Computed values

DFT (r2SCAN) predicts that NaMnTlO3 (Fddd) has a largest local magnetic moment (spin contribution) of 4.440 μ_B.

DFT (PBE) predicts that Al1 O7 Sc1 Si2 (C2) (biaxially strained by +1.5% in the (100) plane) (remark: doubtful) has a harmonic average of the effective mass of holes over crystal directions of 2.815 m_e.

SevenNet-l3i5 (machine-learned potential) gives Al3 In1 N4 (I4/mmm) (+1.2% uniaxial strain parallel to [001]) a total energy per atom referenced to zero strain of 1.019 meV per atom and a stress along the uniaxial loading direction (positive for tension) of 2.743 GPa.

r2SCAN+D3(BJ) gives S2 Se2 Ti1 W1 (P3m1) a formation energy per atom of -1.0 eV/atom.

DFT (r2SCAN) gives As2 Mn1 O9 Sr2 (C2/c) a magnetic moment of 0.2 μB per atom.

DFT (PBEsol) gives As1 Nb8 P7 (C2) (remark: doubtful: it includes the strain energy of another functional's geometry) a formation energy per atom of -1.0 eV/atom.

DFT-LDA gives cubic cesium lead fluoride (Pm-3m) a calculated minimum direct band gap of 2.205 eV.

DFT (PBE) gives N5 Nb2 Ta2 Ti1 (C2/m) a formation energy per atom of -1.1 eV/atom.